DFT results

Formula; System; Functional; N↑ − N↓ summed over all Pt atoms [electrons]; N↑ − N↓ summed over all Si atoms [electrons]; N↑ − N↓ summed over all Sn atoms [electrons]
c-Si; substitutional Sn adjacent to substitutional Pt, q = +1, S = 1/2, approximate Cs symmetry; r²SCAN on HSE06 geometries; 0.17; 0.82; 0.01